First-principles data

compound & space group & theory & remark & result \\
\hline
LiCa2RuO6 & P21/c & DFT (r2SCAN) & - & Ca-3d N(E$_{F}$) per eV per Ca atom 0.057; Ru-4d N(E$_{F}$) per eV per Ru atom 1.50; O-2p N(E$_{F}$) per eV per O atom 0.35 \\
Ta$_{2}$MoRh & Fm$\bar{3}$m, #225 & DFT (r2SCAN) & - & calculated E$_{g}$ 0.00 eV \\
La$_{4}$RuSn & C2/c, #15 & DFT (r2SCAN) & - & slope of ln(magnetic moment) vs. ln(volume) 2.44; bulk modulus under hydrostatic loading 32.7 GPa \\
La$_{2}$Sc$_{2}$Ge$_{2}$C & I4/mmm, #139 & DFT (r2SCAN) & - & electron occupation of the 4p subshell per germanium atom 3.2; barycentre of the filled part of the Ge 4p band referenced to the Fermi energy -1.75 eV; electron occupation of the 2p subshell per carbon atom 3.3; barycentre of the filled part of the C 2p band referenced to the Fermi energy -2.28 eV \\
La2ZnTe & Cmcm & r²SCAN+rVV10 & - & magnetic moment 0.00 μ_B/atom \\
quaternary Heusler VFeCoSi & - & DFT (r2SCAN) & - & interband ε$_{2}$ at 3 eV 30; interband ε$_{2}$ at 5 eV 8.7 \\
K$_{2}$BaTa$_{2}$O$_{7}$ & I4/mmm, #139 & DFT (r2SCAN) & - & average volume per atom 14.7 Å3/atom \\
PbAcTaO$_{6}$ & P$\bar{3}$1c, #163 & DFT (r2SCAN) & - & energy above the convex hull 71 meV atom⁻¹; cohesive energy (E$_{coh}$) 6.09 eV atom⁻¹; density ρ 8.42 g cm⁻³; formation energy E$_{f}$ calculated with spin–orbit coupling (SOC) -2.574 eV atom⁻¹ \\
RbTl2NbBr8 & P2/m & r²SCAN+rVV10 & - & electron occupation of the 4p subshell per bromine atom 5.3; occupied Br 4p band centre relative to the VBM -2.39 eV \\
Sm$_{2}$TmIn$_{3}$Se$_{6}$ & C2/m, #12 & r²SCAN+rVV10 shifted to the HSE06 gap & 4f levels left out & calculated excess of the optical onset over the energy gap 1.01 eV; threshold energy for direct absorption of 10 per micrometer 2.81 eV; linear absorption coefficient (direct transitions, 589 nm) 1.5 per μm; limiting efficiency of a 0.5-micrometre-thick solar cell based on the direct absorption spectrum 9.0 % \\
LaPd9Bi2 & P4/mmm & DFT (r2SCAN) & - & formation energy from the elements -0.41 eV atom⁻¹ \\
LaBaTlBr6 & P-31c & r²SCAN+rVV10 & - & electron occupation of the 6s subshell per thallium atom 2.0; occupied Tl 6s band centre relative to the VBM -3.27 eV; electron occupation of the 6p subshell per thallium atom 0.8; electron occupation of the 5p subshell per barium atom 6.0; occupied Ba 5p band centre relative to the VBM -11.61 eV; electron occupation of the 5d subshell per lanthanum atom 1.6 \\
Cs$_{3}$Ag$_{2}$PdF$_{9}$ & P$\bar{3}$m1, #164 & DFT (r2SCAN) & - & electron effective mass in the ab plane 0.76 m_e; effective mass of electrons along the crystallographic c axis 1.8 m_e \\
CsRbWS$_{4}$ & P2$_{1}$/m, #11 & r²SCAN+rVV10 & - & VB1–VB2 splitting 0.00 eV \\
Li4Hg4In3 & P2/m & DFT (r2SCAN) & - & plasma frequency ω$_{p}$ 5.89 eV; Fermi-surface rms average of v$_{F}$ 9.37 ×10⁵ m/s; resistivity–mean free path product (ρλ) 14.2 ×10⁻¹⁶ Ω m²; lowest plasma frequency ω$_{p}$ 5.37 eV; Drude plasma energy (maximum over directions) 6.27 eV; product of bulk resistivity and mean free path (ρ$_{0λ}$) along the optimal axis 12.7 ×10⁻¹⁶ Ω m² \\
RbPtUSe3 & Cmcm & r²SCAN+rVV10 & - & barycentre of the filled part of the U 5f band referenced to the Fermi energy -0.79 eV; electron occupation of the 4p subshell per selenium atom 4.4; barycentre of the filled part of the Se 4p band referenced to the Fermi energy -3.20 eV \\
Hf$_{4}$Zn$_{3}$Ga & Pmm2, #25 & DFT (r2SCAN) & - & bulk resistivity times mean free path along the axis where the product is largest 31.1 ×10⁻¹⁶ Ω m² \\
UIrSi & Pnma, #62 & DFT (r2SCAN) & - & U-6d N(E$_{F}$) per eV per U atom 0.20; U-5f N(E$_{F}$) per eV per U atom 0.77; Ir-5d N(E$_{F}$) per eV per Ir atom 0.16; Si-3p N(E$_{F}$) per eV per Si atom 0.14 \\
AuGeS & Pca21 & hybrid DFT (HSE06) & - & calculated fundamental gap including spin–orbit effects 0.00 eV \\
Tl$_{3}$Ba$_{2}$PaS$_{6}$ & C2/m, #12 & r²SCAN+rVV10 & - & shortest Pa–S distance 2.64 Å; shortest Tl–S distance 3.08 Å; shortest Ba–S distance 3.11 Å \\
Cd$_{2}$SnSiAs$_{4}$ & I$\bar{4}$, #82 & GW (G0W0 from r²SCAN) & - & calculated E$_{g}$ 0.90 eV \\
Ca2TiPt4Si3 & P-4m2 & DFT (r2SCAN) & - & avg. Bader charge (Ca) 1.42 e; avg. Bader charge (Ti) 1.45 e; avg. Bader charge (Pt) -1.55 e; avg. Bader charge (Si) 0.64 e \\
Sc$_{4}$GeAs$_{2}$S & P2/m, #10 & DFT (r2SCAN) & - & interband ε$_{2}$ at 0.5 eV 27; interband ε$_{2}$ at 0.75 eV 19; interband ε$_{2}$ at 1 eV 15; interband ε$_{2}$ at 1.25 eV 14; interband ε$_{2}$ at 1.5 eV 13; interband ε$_{2}$ at 2 eV 13 \\
Ca$_{2}$HfWO$_{6}$ & P2$_{1}$/c, #14 & r²SCAN+U & - & formation energy from the elements -3.17 eV atom⁻¹ \\